Computed values

Calculations on Mn₂CrGeSe₆ in No. 146 with r2SCAN meta-GGA yield a fractional change in magnetic moment per fractional change in volume of 0.65 and a bulk modulus B of 68.6 GPa.

Calculations on WCrFe in No. 74 with r2SCAN meta-GGA yield a fractional change in magnetic moment per fractional change in volume of 3.97 and a bulk modulus B of 229 GPa.